Cd3Hg2STe4 (space group #160); HSE06; calculated band gap: 0.59 eV
tungsten hemiboride (space group #140), Ni_W, 1 out of 16; HSE06; density of states within about 0.4 eV of the Fermi level: 0.350 states/eV per atom